At the PBEsol ΔSCF on r2SCAN+rVV10 geometries level, a C atom (bonded to 3 H and C; one of 4 alike) of intact adsorbed Ti(OEt)4 on hydroxylated α-cristobalite SiO2(101) (single silanols, 4.9 OH/nm²) (θ = 0.61 nm⁻²) (remark: its lab check passed, but had no case like this) shows a core-level C 1s binding energy (from the vacuum level of the adsorbate-free surface, calibrated to one measured line) of 289.99 eV.